Relaxed structures from a DFT study of MgCp2 adsorbed on Si0.5Ge0.5(100)-(2×1), with one Cl on each dimer atom

They can include metastable forms and reference structures, such as a clean host or a free molecule. Learned potentials proposed many of the starting structures, and made any amorphous part.

A slab (C10Cl8Ge28H26MgSi28), relaxed in r2SCAN+rVV10 with the first 32 atoms held:
101
Lattice="11.0667 0 0 0 11.0667 0 0 0 32" pbc="T T F"
H 3.596 0.844 5.008
H 9.13 0.837 5.006
H 4.705 1.918 5.013
H 10.255 1.961 5.027
H 0.814 3.579 5.035
H 6.37 3.603 5.013
H 1.926 4.693 5.019
H 7.489 4.716 5.039
H 9.122 6.337 5.039
H 3.593 6.367 5
H 4.722 7.495 5.027
H 10.248 7.492 5.04
H 0.82 9.111 5.042
H 6.348 9.117 5.04
H 1.931 10.231 5.012
H 7.464 10.232 5.009
Ge 2.767 0 5.954
Ge 8.3 0 5.954
Si 0 2.767 5.954
Ge 5.533 2.767 5.954
Ge 2.767 5.533 5.954
Si 8.3 5.533 5.954
Si 0 8.3 5.954
Si 5.533 8.3 5.954
Si 1.383 1.383 7.337
Ge 6.917 1.383 7.337
Si 4.15 4.15 7.337
Ge 9.683 4.15 7.337
Si 1.383 6.917 7.337
Si 6.917 6.917 7.337
Ge 4.15 9.683 7.337
Ge 9.683 9.683 7.337
Si 2.725 2.805 8.668
Si 0.047 5.514 8.697
Ge 5.536 5.532 8.717
Ge 2.753 8.28 8.734
Si 8.258 8.301 8.682
Si 5.546 11.048 8.71
Ge 0.001 0.043 8.757
Ge 8.33 2.744 8.779
Ge 4.114 1.383 9.987
Ge 9.66 6.897 9.987
Si 1.367 4.127 10.12
Si 6.936 4.163 10.062
Si 1.399 9.699 10.058
Si 9.713 1.4 10.214
Ge 4.162 6.921 10.208
Ge 6.903 9.664 10.155
Ge 5.537 2.774 11.37
Si 8.28 5.54 11.373
Ge 11.054 8.32 11.366
Si 2.769 11.053 11.371
Si 0.034 2.767 11.56
Ge 2.727 5.492 11.592
Si 5.536 8.305 11.627
Ge 8.337 11.06 11.611
Si 1.43 1.292 12.815
Si 6.968 6.846 12.845
Si 4.101 9.764 12.845
Ge 6.833 1.412 12.928
Ge 4.218 4.099 12.937
Ge 9.657 4.23 12.858
Ge 1.293 6.964 12.921
Si 9.772 9.628 12.892
Si 5.013 0.441 14.126
Ge 3.265 2.174 14.1
Ge 7.77 3.322 14.128
Si 6.046 5.09 14.122
Si 10.544 6.038 14.15
Ge 8.81 7.781 14.085
Ge 2.247 8.88 14.096
Si 0.479 10.607 14.077
Cl 11.045 0.071 15.99
Cl 5.581 5.614 16.049
Cl 2.685 2.658 16.13
Cl 10.996 5.558 16.084
Cl 8.247 8.321 16.102
Cl 2.744 8.395 16.143
Cl 5.484 11.004 16.051
Cl 8.298 2.849 16.17
H 2.769 5.475 17.151
H 5.63 2.647 17.48
C 2.709 5.508 18.228
C 5.497 2.662 18.55
H 1.101 4.028 18.686
H 4.243 7.038 18.763
H 3.878 1.161 18.873
C 1.828 4.747 19.038
C 3.488 6.332 19.079
H 7.014 4.156 19.214
C 4.572 1.878 19.287
C 6.226 3.46 19.467
Mg 4 4.111 19.565
C 2.062 5.102 20.391
C 3.087 6.08 20.416
C 4.731 2.194 20.66
C 5.751 3.171 20.772
H 1.542 4.705 21.25
H 3.485 6.56 21.299
H 4.178 1.757 21.48
H 6.113 3.609 21.691

A slab (C10Cl8Ge28H26MgSi28), relaxed in r2SCAN+rVV10 with the first 32 atoms held:
101
Lattice="11.0667 0 0 0 11.0667 0 0 0 32" pbc="T T F"
H 3.596 0.844 5.008
H 9.13 0.837 5.006
H 4.705 1.918 5.013
H 10.255 1.961 5.027
H 0.814 3.579 5.035
H 6.37 3.603 5.013
H 1.926 4.693 5.019
H 7.489 4.716 5.039
H 9.122 6.337 5.039
H 3.593 6.367 5
H 4.722 7.495 5.027
H 10.248 7.492 5.04
H 0.82 9.111 5.042
H 6.348 9.117 5.04
H 1.931 10.231 5.012
H 7.464 10.232 5.009
Ge 2.767 0 5.954
Ge 8.3 0 5.954
Si 0 2.767 5.954
Ge 5.533 2.767 5.954
Ge 2.767 5.533 5.954
Si 8.3 5.533 5.954
Si 0 8.3 5.954
Si 5.533 8.3 5.954
Si 1.383 1.383 7.337
Ge 6.917 1.383 7.337
Si 4.15 4.15 7.337
Ge 9.683 4.15 7.337
Si 1.383 6.917 7.337
Si 6.917 6.917 7.337
Ge 4.15 9.683 7.337
Ge 9.683 9.683 7.337
Si 2.725 2.805 8.667
Si 0.047 5.514 8.698
Ge 5.536 5.533 8.716
Ge 2.752 8.28 8.736
Si 8.259 8.301 8.682
Si 5.546 11.048 8.71
Ge 0.001 0.043 8.756
Ge 8.331 2.744 8.78
Ge 4.114 1.385 9.985
Ge 9.66 6.898 9.989
Si 1.367 4.126 10.12
Si 6.936 4.164 10.061
Si 1.399 9.701 10.06
Si 9.715 1.4 10.215
Ge 4.162 6.921 10.208
Ge 6.905 9.664 10.155
Ge 5.537 2.775 11.367
Si 8.278 5.541 11.375
Ge 11.053 8.322 11.368
Si 2.769 11.059 11.371
Si 0.035 2.766 11.563
Ge 2.73 5.49 11.592
Si 5.537 8.306 11.627
Ge 8.338 11.061 11.612
Si 1.435 1.298 12.823
Si 6.965 6.845 12.848
Si 4.105 9.77 12.838
Ge 6.833 1.415 12.923
Ge 4.219 4.096 12.936
Ge 9.652 4.227 12.858
Ge 1.295 6.962 12.92
Si 9.772 9.63 12.897
Si 5.016 0.444 14.125
Ge 3.27 2.179 14.115
Ge 7.763 3.322 14.13
Si 6.04 5.091 14.127
Si 10.541 6.037 14.141
Ge 8.807 7.781 14.086
Ge 2.25 8.884 14.083
Si 0.481 10.612 14.079
Cl 11.062 0.07 15.998
Cl 5.506 10.995 16.042
Cl 2.731 2.682 16.146
Cl 10.983 5.545 16.08
Cl 5.566 5.601 16.051
Cl 8.261 8.302 16.114
Cl 2.785 8.405 16.127
Cl 8.281 2.84 16.172
H 2.734 5.588 17.183
H 10.973 8.454 17.472
C 2.747 5.522 18.26
C 0.026 8.438 18.544
H 1.129 4.045 18.689
H 4.392 6.92 18.826
H 1.695 9.879 18.881
C 1.898 4.711 19.055
C 3.622 6.224 19.127
H 9.514 7.003 19.193
C 0.971 9.188 19.289
C 10.324 7.669 19.454
Mg 1.456 6.937 19.581
C 2.251 4.91 20.414
C 3.315 5.844 20.459
C 0.785 8.883 20.662
C 10.794 7.944 20.764
H 1.795 4.425 21.265
H 3.813 6.196 21.35
H 1.344 9.302 21.485
H 10.406 7.523 21.679

The free adsorbate (C10H10Mg), relaxed in r2SCAN+rVV10:
21
C10H10Mg
Mg 0 0 0.002
C -2.222 -0.615 -0.274
C -1.841 -0.948 1.05
C -0.827 -1.936 0.98
C -0.58 -2.214 -0.388
C -1.442 -1.397 -1.164
H -2.981 0.099 -0.556
H -2.262 -0.532 1.954
H -0.338 -2.406 1.821
H 0.13 -2.931 -0.772
H -1.504 -1.383 -2.242
C 0.891 1.929 0.937
C 1.908 0.941 0.932
C 2.199 0.617 -0.417
C 1.362 1.406 -1.247
C 0.553 2.216 -0.41
H 0.459 2.393 1.811
H 2.387 0.519 1.803
H 2.938 -0.094 -0.754
H 1.351 1.4 -2.327
H -0.181 2.936 -0.74
